First-principles data

formula & space group & theory & AgZnGaTe$_{3}$–AgZnAlTe$_{3}$ mixing energy (Cm endmembers as reference) [meV per atom] \\
\hline
ordered AgZnAl$_{0.5}$Ga$_{0.5}$Te$_{3}$ & No. 1 & HSE06 & 0.167 \\